1. Zr6O (space group P-31m), (10-10) surface, ending in 2 Zr over Zr2O: r2SCAN meta-GGA workfunction 3.0 eV